Calculated properties

crystal & space group & method & remark & formation energy referenced to the C2/c phases of BaSe2 and BaS2 [meV per atom] \\
\hline
ordered BaSe0.25S1.75 & P1, No. 1 & PBE0 & doubtful: it includes the strain energy of another functional's geometry & 6.070 \\